compound; space group; system; method; remark; result
Ge5S2Se2Te; R3m, no. 160; neutral Se on the S site (Se_{S}) (site 1 of 2), 40-atom cell, from the pure elements; PET-OMat-S (machine-learned potential); -; formation energy -0.04 eV
YSc4Hf; Amm2, no. 38; Zr at the Y position (Zr_{Y}), 1 in 6; r2SCAN; -; average DOS within approximately ±0.4 eV of the Fermi level 1.425 states/eV per atom
PdTe; -; film with its surfaces parallel to the (11-20) planes, about 10 Å thick, with Fe for the outermost Pd; LDA; -; computed Eg 0.00 eV
Cd2Hg3S3Se2(010) surface; Imm2, no. 44; 8.5 Å film; SOGGA; doubtful: it includes the strain energy of another functional's geometry; surface energy σ 0.26 J m⁻²
CaZnPH(11-20) surface; R-3m, no. 166; 9.9 Å film; r2SCAN; -; surface energy σ 0.82 J m⁻²
BaMg2AgGe; I4mm, no. 107; Si at the Ge position (Si_{Ge}), 1 in 5; TM; doubtful: it includes the strain energy of another functional's geometry; substitution energy 0.38 eV
Mg2HgZn3S6; Cm; neutral S vacancy (next to 1 Hg, 2 Mg and 1 Zn), 36-atom cell, from the pure elements; PBEsol; -; formation energy 2.34 eV
RhSn4(110) surface; Ccce, no. 68; 8.3 Å film; MS-PBEl; -; average DOS within approximately ±0.2 eV of the Fermi level 0.513 states/eV per atom
CaLa2Ag6; P6/mmm, no. 191; -; r2SCAN; -; V/N 24.5 Å³/atom
Hf2NbTe6; -; neutral Te monovacancy (V_{Te}) (next to 1 Hf and 2 Nb) in a sheet, 27-atom cell; v2-sregTM; doubtful: the result may have an error that comes from the set-up or the analysis; work function 4.75 eV
ScTa4Fe5(110) surface; P4/mmm, no. 123; 8.6 Å film; r2SCAN; -; magnetic moment per atom 0.51 Bohr magnetons per atom
delafossite YCuO2; R-3m, no. 166; Si at the O position (Si_{O}), 3.12% Si; r2SCAN+rVV10; -; "net magnetic moment of the simulation cell (spin only) 2 μB; highest spin moment of any atom 0.339 μB"
IrCo2Pt; P4/nmm, no. 129; -; r2SCAN; -; "average DOS within approximately ±0.2 eV of the Fermi level 0.921 states/eV per atom; spin polarisation near the Fermi level -33.63 %; highest spin moment of any atom 2.015 μB"
PtZn3; I4/mmm, no. 139; -; AM05; -; average DOS within approximately ±0.2 eV of the Fermi level 0.280 states/eV per atom
Hg2NiTeO6; R-3; Cd substituting for Hg, 1 in 8; r2SCAN; not the ground state; "length of lattice vector a 5.486 Å; unit cell dimension c 13.58 Å; ⟨d⟩ from the doped site to its 3 NNs 2.207 Å; lattice volume change on a per-atom basis -0.385 %"
Nb2MoSe2Te4; P3m1, no. 156; -; HSE06; -; average DOS within approximately ±0.4 eV of the Fermi level 0.483 states/eV per atom